Calculated properties

| Compound | Symmetry | Case | Theory | Remark | E_f [eV] |
|---|---|---|---|---|---|
| Ge2Si | No. 4 | neutral Li at an interstitial site, 24-atom cell, Si-rich | DFT-HSE06 | doubtful: it includes the strain energy of another functional's geometry | 0.65 |
| La3Pt4Zn4 | No. 12 | neutral La self-interstitial, 33-atom cell, from the pure elements | DFT-r2SCAN | - | 1.67 |
| Y2RhPt5 | No. 55 | neutral vacant Rh site, 32-atom cell, from the pure elements | DFT-PBEsol | - | 0.95 |
| Al2NP | No. 115 | neutral Cu at an interstitial site, 32-atom cell, from the pure elements | rev-vdW-DF2 | doubtful: it includes the strain energy of another functional's geometry | 1.59 |